First-principles data

When Al4Cr3Fe (space group P4/mmm, no. 123) is calculated with LDA (VWN) (remark: not the ground state), the calculated bandgap energy is 0.00 eV.